Computed values

Within AM05, FeNi4 (Immm) (-1.5% biaxial strain in the (100) plane) is found to have a density of states within about 0.2 eV of the Fermi level of 1.222 states/eV per atom, a spin polarisation near the Fermi level of -72.97 % and a largest spin moment on one atom of 2.644 μB.
VW4 (R-3m, no. 166) was studied in r²SCAN-L, where its density of states within about 0.2 eV of the Fermi level equals 0.413 states/eV per atom.
Within GGA-PBEsol, ordered Ta0.5Nb0.5Mo (F-43m, no. 216) is found to have a density of states within about 0.2 eV of the Fermi level of 0.693 states/eV per atom, a mean Fermi velocity of 6.849 10⁵ m/s, a shear modulus (Hill average) of 80.22 GPa, a Young's modulus (Hill average) of 216.5 GPa, a Drude plasma energy (mean over directions) of 8.171 eV and a resistivity times mean free path, ρλ (mean over directions) of 6.438 10⁻¹⁶ Ω m².
Within HSE, AuBa2 (P-3m1, no. 164) is found to have a density of states within about 0.2 eV of the Fermi level of 0.693 states/eV per atom, a mean Fermi velocity of 4.916 10⁵ m/s, a shear modulus (Hill average) of 5.57 GPa, a Young's modulus (Hill average) of 14.39 GPa, an elastic constant C11 of 25.42 GPa and an elastic constant C12 of 8.39 GPa.
Within r²SCAN, In8PbSn (C2/m, no. 12) (biaxial ε_∥ = -0.8%, (010) plane) is found to have a density of states within about 0.2 eV of the Fermi level of 0.416 states/eV per atom.
TiRuCN (P-3m1) was studied in GGA-PBEsol, where its density of states within about 0.2 eV of the Fermi level equals 0.639 states/eV per atom.
Within MS0, Ag6AlZn (P-6m2, no. 187) is found to have a density of states within about 0.2 eV of the Fermi level of 0.307 states/eV per atom.
Within r²SCAN-L, S4TaZr (Cm, no. 8) is found to have a density of states within about 0.2 eV of the Fermi level of 0.870 states/eV per atom.